At the r2SCAN with HSE06 band edges level, Sr vacancy in SrTiN2 (P4/nmm) (in the growth that favours it most) (remark: further charges may be stable) shows an E$_{f}$(q = +1, E$_{F}$ = E$_{VBM}$) of 4.93 eV and an E$_{f}$(q = -2, E$_{F}$ = E$_{VBM}$) of 5.63 eV.
At the r2SCAN with HSE06 band edges level, a Sn$_\text{In}$ center in tetragonal InCuSiS$_{4}$ (I-4) (growth conditions most conducive to defect formation) shows an E$_{f}$(q = +1, E$_{F}$ = E$_{VBM}$) of -0.70 eV, an E$_{f}$(q = 0, E$_{F}$ = E$_{VBM}$) of 0.88 eV and an E$_{f}$(q = -1, E$_{F}$ = E$_{VBM}$) of 2.77 eV.
At the r2SCAN with HSE06 band edges level, Cu vacancy in KCuZrS3 (Cmcm) (in the growth that favours it most) shows an E$_{f}$(q = +1, E$_{F}$ = E$_{VBM}$) of 0.95 eV, an E$_{f}$(q = 0, E$_{F}$ = E$_{VBM}$) of 0.71 eV and an E$_{f}$(q = -1, E$_{F}$ = E$_{VBM}$) of 0.72 eV.
At the r2SCAN+rVV10 with HSE06 band edges level, a Sb$_\text{Te}$ center in monoclinic GeNb$_{2}$Te$_{4}$ (P2$_{1}$/c) (Wyckoff 4e, fractional coordinates (0.06, 0.01, 0.38), defect formation energy minimized over allowed chemical potentials) shows an E$_{f}$(q = 0, E$_{F}$ = E$_{VBM}$) of 0.58 eV and an E$_{f}$(q = -1, E$_{F}$ = E$_{VBM}$) of 0.61 eV.
At the r2SCAN with HSE06 band edges level, a Tb$_\text{Pr}$ center in tetragonal Sc$_{2}$Pr$_{2}$BaO$_{7}$ (P4$_{2}$/mnm) (growth conditions most conducive to defect formation) (remark: further charges may be stable) shows an E$_{f}$(q = 0, E$_{F}$ = E$_{VBM}$) of 0.12 eV.
According to r2SCAN with HSE06 band edges, a Zn$_\text{In}$ center in rhombohedral In$_{2}$O$_{3}$ (growth conditions most conducive to defect formation) has an E$_{f}$(q = +1, E$_{F}$ = E$_{VBM}$) of 2.37 eV, an E$_{f}$(q = 0, E$_{F}$ = E$_{VBM}$) of 2.10 eV and an E$_{f}$(q = -1, E$_{F}$ = E$_{VBM}$) of 3.27 eV.
According to r2SCAN with HSE06 band edges, a H$_\text{i}$ center in orthorhombic HfScCuS$_{4}$ (Imma) (growth conditions most conducive to defect formation) has an E$_{f}$(q = +1, E$_{F}$ = E$_{VBM}$) of 0.82 eV, an E$_{f}$(q = 0, E$_{F}$ = E$_{VBM}$) of 1.72 eV and an E$_{f}$(q = -1, E$_{F}$ = E$_{VBM}$) of 2.82 eV.
At the r2SCAN with HSE06 band edges level, a Tl$_\text{Pb}$ center in monoclinic PbCsAsO$_{4}$ (P2$_{1}$/m) (growth conditions most conducive to defect formation) shows an E$_{f}$(q = +1, E$_{F}$ = E$_{VBM}$) of -0.89 eV, an E$_{f}$(q = 0, E$_{F}$ = E$_{VBM}$) of 1.02 eV and an E$_{f}$(q = -1, E$_{F}$ = E$_{VBM}$) of 2.51 eV.